Calculated properties

| crystal | symmetry | theory | density of states within about 0.2 eV of the Fermi level [states/eV per atom] | mean Fermi velocity [10⁵ m/s] |
|---|---|---|---|---|
| tetragonal InNi<sub>2</sub>Ti | P4/mmm | DFT-HSE06 | 0.289 | 5.515 |